First-principles data

the Bethe-Salpeter equation (on r²SCAN's bands, from HSE06's gap) gives rock-salt BaS in Fm-3m (gap: HSE06) an E_opt (lowest bright exciton, band gap from HSE06) of 2.97 eV.
the Bethe-Salpeter equation (on r²SCAN's bands, from HSE06's gap) gives Cs2Rb2MoO5 (cesium rubidium molybdenum oxide) in C2 (gap: HSE06) an E_opt (lowest bright exciton, band gap from HSE06) of 2.43 eV.